Computed values

| crystal | symmetry | system | method | remark | result | measured |
|---|---|---|---|---|---|---|
| LaAuAs | P63/mmc, No. 194 | point defect Si_As, 1 in 8 | MACE-MPA-0 (machine-learned potential) | - | energy of substitution -0.1 eV | - |
| VCrFe2 | F-43m, No. 216 | - | GGA-PBEsol | - | formation enthalpy 0.0 eV/atom | - |
| HfZrAg | I4mm | - | GGA-PBEsol | - | average DOS within approximately ±0.4 eV of the Fermi level 0.616 states/eV per atom | - |
| ordered InGaS2.5Se0.5 | C2, No. 5 | (100) face, 9.3 Å film | LDA | doubtful: the cells may differ in a second way, such as a distortion that only some of them made, so their differences needn't come from the stated change | EA 4.8 eV | - |
| Y2NbIr3 | P63/mmc, No. 194 | point defect Gd_Y, 1 in 12 | PET-OMat-S (machine-learned potential) | - | energy of substitution 0.1 eV | - |
| MnCr2TaO8 | Cmmm | - | r2SCAN+rVV10 | not the ground state; doubtful: it includes the strain energy of another functional's geometry | formation enthalpy -2.5 eV/atom | - |
| Zr5Zn2Sn | Fmmm, No. 69 | - | OFR2 | - | average DOS within approximately ±0.4 eV of the Fermi level 1.323 states/eV per atom | - |
| Rh2In2Sn | P4/mbm, No. 127 | point defect Ge_Sn, 1 in 6 | r2SCAN+D3(BJ)-ATM | - | energy of substitution 0.2 eV | - |
| SrAl2S2Se2 | Cccm | - | r²SCAN | - | CBM effective mass 0.67 m_e | - |
| WPd3Cu2 | P4/mmm, No. 123 | (110) face, 5.9 Å film | GAM | - | E_vac − EF 4.5 eV | - |
| Ti3ZnAl2 | P4/mmm, No. 123 | point defect Pb_Al, 1 in 18 | r2SCAN-L | doubtful: it includes the strain energy of another functional's geometry | energy of substitution 1.4 eV | - |
| fcc neptunium dihydride | - | - | HSE | not the ground state; doubtful: the cells may be in different spin or electronic states, so their differences needn't come from the stated change | average DOS within approximately ±0.4 eV of the Fermi level 0.446 states/eV per atom; spin polarisation of the electronic states near the Fermi level 56.00 %; maximum site-projected spin moment 2.835 μ_B | - |
| BaLaPd2Ga2 | P-3m1 | - | BEEF-vdW | - | average DOS within approximately ±0.2 eV of the Fermi level 0.740 states/eV per atom | - |
| K2UO4 (potassium monouranate) | I4/mmm, No. 139 | - | r²SCAN | - | calculated largest gap near EF 2.239 eV; calculated E_gap (HOMO-LUMO) 2.239 eV | - |
| ordered CsMgZn3As0.5P2.5 | Fmm2, No. 42 | - | LDA | doubtful: it includes the strain energy of another functional's geometry | mixing energy relative to CsMgZn3As3 and CsMgZn3P3 in the Pmm2 structure 7.498 meV per atom | - |
| AlGa2B3N6 | P31m, No. 157 | - | GGA-PBEsol | - | V/N 8 A^3/atom | - |
| MgLaPd2Zn | I-4m2 | (100) surface, 4.0 Å film | r²SCAN | - | γ_surf 1.1 J m⁻² | - |
| SnS | Cmc21 | sheet, 5 layers | rVV10 | - | valence band maximum below the vacuum level 4.7 eV | SnS (Pnma): ionisation energy = 4.71 eV (single crystal, 300 K, XPS) |
| ScHfP2 | R-3m | (10-10) surface, 10.6 Å film | GGA-PBEsol | - | E_vac − EF 4.1 eV | - |
| Pt2Ni | I4/mmm | (001) surface, 11.0 Å film | HSE | - | average DOS within approximately ±0.2 eV of the Fermi level 0.374 states/eV per atom; spin polarisation of the electronic states near the Fermi level -20.46 %; maximum site-projected spin moment 1.353 μ_B | - |
| GeS2 (germanium(IV) sulfide) | P42/nmc, No. 137 | point defect Bi_Ge, 1 in 8 | r2SCAN+rVV10 | - | total spin moment per cell 0.977 μ_B; maximum site-projected spin moment 0.177 μ_B | - |
| InBN2 | I-42d | (110) surface, 9.5 Å film | LDA | - | calculated energy gap 1.0 eV | - |
| IrRh3 | Pmmm, No. 47 | (110) face, 6.6 Å film | HSEsol+SOC | doubtful: it includes the strain energy of another functional's geometry | γ_surf 2.6 J m⁻² | - |
| Mg3Y3AgZn2 | P-62m, No. 189 | - | HSE | - | calculated energy gap 0.0 eV | - |